Computed values

Y2NiRu3 (space group R-3m) was studied in r2SCAN meta-GGA, where its imaginary part of the dielectric constant due to interband transitions at 3 eV equals 16 and its imaginary part of the dielectric constant due to interband transitions at 5 eV equals 8.2.
Within r2SCAN meta-GGA, Ru5CuAl6 (space group Immm) is found to have an imaginary part of the dielectric constant due to interband transitions at 0.5 eV of 96, an imaginary part of the dielectric constant due to interband transitions at 0.75 eV of 38, an imaginary part of the dielectric constant due to interband transitions at 1 eV of 20, an imaginary part of the dielectric constant due to interband transitions at 1.25 eV of 14, an imaginary part of the dielectric constant due to interband transitions at 1.5 eV of 12 and an imaginary part of the dielectric constant due to interband transitions at 2 eV of 13.
Y2Zn4Al3 (space group Cmce) was studied in r2SCAN meta-GGA, where its imaginary part of the dielectric constant due to interband transitions at 0.5 eV equals 106, its imaginary part of the dielectric constant due to interband transitions at 0.75 eV equals 56, its imaginary part of the dielectric constant due to interband transitions at 1 eV equals 43, its imaginary part of the dielectric constant due to interband transitions at 1.25 eV equals 35, its imaginary part of the dielectric constant due to interband transitions at 1.5 eV equals 28 and its imaginary part of the dielectric constant due to interband transitions at 2 eV equals 22.
Ni6Cu2N (space group Fm-3m) was studied in r2SCAN meta-GGA, where its imaginary part of the dielectric constant due to interband transitions at 3 eV equals 12 and its imaginary part of the dielectric constant due to interband transitions at 5 eV equals 8.2.
YPt3 (space group P6_3/mmc) was studied in r2SCAN meta-GGA, where its imaginary part of the dielectric constant due to interband transitions at 3 eV equals 22 and its imaginary part of the dielectric constant due to interband transitions at 5 eV equals 8.7.
Within r2SCAN meta-GGA, Sc3ZrC2Sb2 (space group P3m1) is found to have an imaginary part of the dielectric constant due to interband transitions at 3 eV of 10 and an imaginary part of the dielectric constant due to interband transitions at 5 eV of 8.9.
Within r2SCAN meta-GGA, Hf3Ru2Ag (space group P4/mmm) is found to have an imaginary part of the dielectric constant due to interband transitions at 3 eV of 12 and an imaginary part of the dielectric constant due to interband transitions at 5 eV of 12.
Within r2SCAN meta-GGA, Ca2Ir2InGe3 (space group Cm) is found to have an imaginary part of the dielectric constant due to interband transitions at 0.5 eV of 55, an imaginary part of the dielectric constant due to interband transitions at 0.75 eV of 34, an imaginary part of the dielectric constant due to interband transitions at 1 eV of 28, an imaginary part of the dielectric constant due to interband transitions at 1.25 eV of 22, an imaginary part of the dielectric constant due to interband transitions at 1.5 eV of 18 and an imaginary part of the dielectric constant due to interband transitions at 2 eV of 14.